{"compound": "AgBiF₄(110) slab", "space_group": "I4₁md", "system": "d_slab = 10.8 Å", "method": "HSE", "theoretical energy gap [eV]": 4.7}
{"compound": "Ta₃W₃Mo(112̄0) slab", "space_group": "R3m", "system": "d_slab = 11.3 Å", "method": "HSEsol", "theoretical energy gap [eV]": 0.0}
{"compound": "RuPS", "space_group": "P21/c", "system": "(001) surface, 10.8 Å film", "method": "BLYP", "theoretical energy gap [eV]": 0.3}
{"compound": "Mg₅Sc₄(110) slab", "space_group": "I4/mmm", "system": "d_slab = 13.3 Å", "method": "r²SCAN", "theoretical energy gap [eV]": 0.0}
{"compound": "Ag8Sn", "space_group": "I4/mmm", "system": "(001) surface, 8.1 Å film", "method": "r²SCAN", "theoretical energy gap [eV]": 0.0}
{"compound": "Zr₂C(101̄1) slab", "space_group": "R3̄m", "system": "d_slab = 11.3 Å", "method": "HSE", "theoretical energy gap [eV]": 0.0}
{"compound": "TaGe", "space_group": "F4̄3m", "method": "WC", "theoretical energy gap [eV]": 0.0}
{"compound": "CoNiSi(001) slab", "space_group": "Pnma", "system": "d_slab = 3.5 Å", "method": "HSE", "theoretical energy gap [eV]": 0.0}
{"compound": "MgCuAs", "system": "(112̄0)-oriented film, thickness t ≈ 8 Å (ordered-cell indices)", "method": "HSE", "theoretical energy gap [eV]": 0.7}
{"compound": "SnGeIn₄Te₈", "space_group": "C2/m", "system": "nanosheet, 2 monolayers", "method": "HSE", "remark": "doubtful: the cells may differ in a second way, such as a distortion that only some of them made, so their differences needn't come from the stated change", "theoretical energy gap [eV]": 0.4}
{"compound": "Na₂HOBr", "space_group": "P2₁/m", "method": "HISS+SOC", "theoretical energy gap [eV]": 5.3}
{"compound": "Cu₂HgGeSSe₃", "space_group": "Cm", "method": "HSE", "theoretical energy gap [eV]": 0.6}
{"compound": "Sr6AlSb2", "space_group": "P-62m", "system": "(10-10) surface, 7.5 Å film", "method": "BLYP", "theoretical energy gap [eV]": 0.0}
{"compound": "CoAgCu₂(112̄0) slab", "space_group": "R3m", "system": "d_slab = 6.5 Å", "method": "GGA-PBEsol", "theoretical energy gap [eV]": 0.0}
{"compound": "PdCo₂NiGe₂", "space_group": "P3m1", "method": "HSE", "theoretical energy gap [eV]": 0.0}
{"compound": "InAl₂As₃", "space_group": "Cm", "method": "HSE", "theoretical energy gap [eV]": 1.9}
{"compound": "YScCu₂(110) slab", "space_group": "P4/mmm", "system": "d_slab = 4.7 Å", "method": "HISS", "theoretical energy gap [eV]": 0.0}
{"compound": "Y₅CS₅(100) slab", "space_group": "C2/m", "system": "d_slab = 11.5 Å", "method": "HSE12", "theoretical energy gap [eV]": 0.0}
{"compound": "ScInGaAlN₄", "space_group": "Pm", "method": "GW (G0W0 from PBE)", "theoretical energy gap [eV]": 2.8}
{"compound": "B2 TiRu(110) slab", "space_group": "Pm3̄m", "system": "d_slab = 8.6 Å", "method": "GGA-PBEsol", "theoretical energy gap [eV]": 0.0, "measured": "bulk TiRu (B2, Pm-3m): band gap = 0 eV (a metal, no gap)"}
{"compound": "Ti₅In₂As", "space_group": "Fmmm", "method": "HSE", "theoretical energy gap [eV]": 0.0}
{"compound": "TaRh₄Al₅(110) slab", "space_group": "P4/mmm", "system": "d_slab = 6.2 Å", "method": "HSE", "theoretical energy gap [eV]": 0.0}
{"compound": "Ta₂WMo₆(001) slab", "space_group": "C2/m", "system": "d_slab = 9.8 Å", "method": "GGA-PBEsol", "theoretical energy gap [eV]": 0.0}
{"compound": "TaB₂(100) slab", "space_group": "I4₁/amd", "system": "d_slab = 7.9 Å", "method": "GGA-PBEsol", "theoretical energy gap [eV]": 0.0, "measured": "bulk TaB2 (P6/mmm): band gap = 0 eV (metallic, no gap)"}
{"compound": "In₄AlAs₃Sb₂(010) slab", "space_group": "Cm", "system": "d_slab = 8.7 Å", "method": "HSE12", "theoretical energy gap [eV]": 1.7}
{"compound": "Zr₄Pt₄SnGeSi₂", "space_group": "Pm", "method": "r²SCAN", "theoretical energy gap [eV]": 1.3}
{"compound": "Ag₃Cu(100) slab", "space_group": "P4/nmm", "system": "d_slab = 7.1 Å", "method": "r2SCAN+D3(BJ)-ATM", "theoretical energy gap [eV]": 0.0}
{"compound": "Sc₄Ir₂Si", "system": "(0001)-oriented film, ~15 Å thick, indexed on the ordered crystal's axes, outermost Sc replaced by Y", "method": "LDA", "theoretical energy gap [eV]": 0.0}
{"compound": "Mg₃Y₃AuCu₂", "space_group": "P6̄2m", "method": "rev-vdW-DF2", "theoretical energy gap [eV]": 0.0}
{"compound": "SrSnO3", "space_group": "Cmcm", "method": "HSE", "theoretical energy gap [eV]": 4.2, "measured": "SrSnO3 (Pnma): optical gap = 3.88 eV (298 K, direct allowed, undoped sample, UV-visible absorption)"}
{"compound": "Sc₅As₄Se(110) slab", "space_group": "I4/m", "system": "d_slab = 6.0 Å", "method": "HSE", "theoretical energy gap [eV]": 0.0}
{"compound": "Cs₃TaO₄(100) slab", "space_group": "I4̄2m", "system": "d_slab = 6.1 Å", "method": "HSE", "theoretical energy gap [eV]": 4.0}